Calculated properties

Q: What does WC give for hexagonal TiZn2 (P6_3/mmc, No. 194) (lattice parameters set to TiMn2 values)?
A: The density of states within about 0.4 eV of the Fermi energy is 0.669 states/eV per atom, the spin polarization near EF is -16.99 % and the largest atomic spin magnetic moment is 0.820 μB.